DFT results

HfV2PtS8 (space group C2/m), on the lattice of HfSn2PtS8 by r2SCAN (remark: without LO-TO splitting) -> highest phonon wavenumber at q = 0 (without LO–TO splitting) 332 1/cm
Nb<sub>2</sub>SrBa<sub>3</sub>O<sub>9</sub> (space group P-3m1, no. 164), +2% uniaxial deformation along [11-20] by r2SCAN (remark: without LO-TO splitting) -> highest phonon wavenumber at q = 0 (without LO–TO splitting) 826 1/cm
Al<sub>2</sub>PtCu (space group Cmmm, no. 65) by PBEsol (remark: doubtful: it relaxed to a cell whose proportions differ from the given one's by over 8%; without LO-TO splitting) -> highest phonon wavenumber at q = 0 (without LO–TO splitting) 320 1/cm
ZnCo<sub>2</sub>Fe (space group Fm-3m, no. 225) by vdW-DF-cx (remark: without LO-TO splitting) -> highest phonon wavenumber at q = 0 (without LO–TO splitting) 273 1/cm
Be<sub>3</sub>CdSeTe<sub>3</sub> (space group Amm2, no. 38) by PBEsol (remark: without LO-TO splitting) -> highest phonon wavenumber at q = 0 (without LO–TO splitting) 507 1/cm
SrGeF<sub>6</sub> (space group Fm-3m, no. 225), (111) in-plane biaxial strain of +2.4% by PBEsol (remark: without LO-TO splitting) -> highest phonon wavenumber at q = 0 (without LO–TO splitting) 628 1/cm
InGaSe2I2 (space group Cm), +1.5% biaxial strain in the (010) plane, other dimensions held by LDA (remark: without LO-TO splitting) -> highest phonon wavenumber at q = 0 (without LO–TO splitting) 259 1/cm
Nb<sub>3</sub>AgO<sub>8</sub> (space group C2/c, no. 15) by r2SCAN (remark: without LO-TO splitting) -> highest phonon wavenumber at q = 0 (without LO–TO splitting) 887 1/cm
InCa<sub>2</sub>KI<sub>6</sub> (space group R3, no. 146) by PBEsol (remark: without LO-TO splitting) -> highest phonon wavenumber at q = 0 (without LO–TO splitting) 178 1/cm
NbHfC<sub>2</sub> (space group Pmmn, no. 59) by PBEsol (remark: without LO-TO splitting) -> highest phonon wavenumber at q = 0 (without LO–TO splitting) 650 1/cm
In3P2As (space group Pmn21) by PBEsol (remark: without LO-TO splitting) -> highest phonon wavenumber at q = 0 (without LO–TO splitting) 329 1/cm
B2 AlRh, (110) in-plane biaxial strain of -2% by HSE03 (remark: without LO-TO splitting) -> highest phonon wavenumber at q = 0 (without LO–TO splitting) 326 1/cm